First-principles data

DFT (r2SCAN) gives Cu substituting for Ru at the Σ5 (210)[001] symmetric tilt grain boundary in CsCl-type RuAl (substituting for Ru 1.5 Å from the boundary plane, one solute atom per 1.19 nm²) (remark: not checked against measurements) a segregation energy from a substitutional site in bulk RuAl (negative if bound) of 0.21 eV.